crystal, space group, method, theoretical VBM–CBM gap [eV]
ordered Mg1.25Cd0.75HfO4, No. 6, HSE06, 4.04